| compound | system | functional | remark | total electron-impact ionization cross section at 70 eV [Å²] | total electron-impact ionization cross section at 100 eV [Å²] | total electron-impact ionization cross section at 200 eV [Å²] | total electron-impact ionization cross section at 500 eV [Å²] | total electron-impact ionization cross section at 1000 eV [Å²] |
|---|---|---|---|---|---|---|---|---|
| gaseous RhCl2Br | name: bromodichlororhodium | binary-encounter-Bethe (BEB) theory on Hartree-Fock orbitals with an ωB97M-V threshold | not checked against measurements; Hartree-Fock's electronic state may differ from DFT's; a ground state's spin is unsure | 14.6 | 14.1 | 11.1 | 6.53 | 3.96 |
| gaseous Os(OH)3 | name: trihydroxoosmium | binary-encounter-Bethe (BEB) theory on Hartree-Fock orbitals with an ωB97M-V threshold | not checked against measurements; Hartree-Fock's electronic state may differ from DFT's | 10.4 | 10.5 | 8.93 | 5.56 | 3.45 |
| gaseous PtMe3(OH) | name: hydroxotrimethylplatinum | binary-encounter-Bethe (BEB) theory on Hartree-Fock orbitals with an ωB97M-V threshold | not checked against measurements; Hartree-Fock's electronic state may differ from DFT's | 16.3 | 16.1 | 13.2 | 7.90 | 4.83 |
| gaseous SnMe3(OSiMe3) | name: trimethyl(trimethylsiloxo)tin | binary-encounter-Bethe (BEB) theory on Hartree-Fock orbitals with an ωB97M-V threshold | not checked against measurements | 25.4 | 24.6 | 19.3 | 11.2 | 6.77 |
| gaseous ZrCl3(acac) | name: (acetylacetonato)trichlorozirconium | binary-encounter-Bethe (BEB) theory on Hartree-Fock orbitals with an ωB97M-V threshold | not checked against measurements; Hartree-Fock's electronic state may differ from DFT's | 25.3 | 25.0 | 20.1 | 12.0 | 7.28 |
| gaseous HfFCl | name: chlorofluorohafnium | binary-encounter-Bethe (BEB) theory on Hartree-Fock orbitals with an ωB97M-V threshold | not checked against measurements; Hartree-Fock's electronic state may differ from DFT's | 8.50 | 8.24 | 6.57 | 3.92 | 2.39 |
| gaseous [AlMe2Cl]2 | name: chlorodimethylaluminium dimer | binary-encounter-Bethe (BEB) theory on Hartree-Fock orbitals with an ωB97M-V threshold | not checked against measurements | 22.9 | 22.0 | 17.0 | 9.75 | 5.85 |
| gaseous Te2 | name: ditellurium | binary-encounter-Bethe (BEB) theory on Hartree-Fock orbitals with an ωB97M-V threshold | not checked against measurements; its ionization threshold is unsure | 11.1 | 9.85 | 6.86 | 3.65 | 2.12 |
| gaseous TeMe(SMe) | name: (methanethiolato)(methyl)tellurium | binary-encounter-Bethe (BEB) theory on Hartree-Fock orbitals with an ωB97M-V threshold | not checked against measurements | 14.8 | 13.9 | 10.4 | 5.82 | 3.46 |
| gaseous Mo(CO)6 | name: hexacarbonylmolybdenum | binary-encounter-Bethe (BEB) theory on Hartree-Fock orbitals with an ωB97M-V threshold | not checked against measurements; its ionization threshold is unsure; Hartree-Fock's electronic state may differ from DFT's | 19.8 | 20.2 | 17.3 | 10.7 | 6.68 |
| gaseous FeF2(CO)3 | name: tricarbonyldifluoroiron | binary-encounter-Bethe (BEB) theory on Hartree-Fock orbitals with an ωB97M-V threshold | not checked against measurements; Hartree-Fock's electronic state may differ from DFT's | 11.2 | 12.0 | 11.1 | 7.38 | 4.72 |
| gaseous SiMeI | name: iodo(methyl)silicon | binary-encounter-Bethe (BEB) theory on Hartree-Fock orbitals with an ωB97M-V threshold | not checked against measurements | 11.8 | 10.9 | 7.95 | 4.38 | 2.59 |